At the HSE06 on r²SCAN geometries level, a Zn atom (bonded to 4 O; 3.88 Å from the defect) at interstitial H (charge +1; as a hydroxyl; nearest metals Ga at 2.2 Å, Zn at 2.3 Å, Zn at 2.4 Å, In at 3.1 Å and Ga at 3.1 Å) in low-density a-InGaZnO4 (ρ = 4.75 g/cm³) (remark: such values missed their lab check; a learned potential made the glass; includes a lasting rearrangement of the glass) shows a quadrupole coupling C_Q of ⁶⁷Zn of 28.0 MHz.